Computed values

Formula & Space group & System & Functional & Seebeck coefficient S at T = 600 K and doping concentration 1e+18 cm⁻³ [μV K⁻¹] & Seebeck coefficient S at T = 600 K and doping concentration 1e+19 cm⁻³ [μV K⁻¹] & Seebeck coefficient S at T = 600 K and doping concentration 1e+20 cm⁻³ [μV K⁻¹] & Seebeck coefficient S at T = 600 K and doping concentration 1e+21 cm⁻³ [μV K⁻¹] \\
\hline
Ag2CdI4 & I-42m & holes & r2SCAN + spin-orbit coupling & 632 & 435 & 247 & 94 \\